DFT results

At the r2SCAN+rVV10 level, the etch step (*O)3SiF + CH3F(g) → (*O)2SiF2 + *OCH3 (CH3F breaking the Si-O back bond) on fluorine-covered α-cristobalite SiO2(101) at 4.9 F atoms/nm² (1.63 nm² surface cell) shows a Si-F distance at the transition state (a bond that the reaction forms) of 1.75 Å, a O-C distance at the transition state (a bond that the reaction forms) of 2.17 Å, a scissile F–C bond length in the transition structure of 2.07 Å, a scissile Si–O bond length in the transition structure of 1.71 Å and a lower bound for the imaginary wavenumber at the transition state of 499 cm^-1.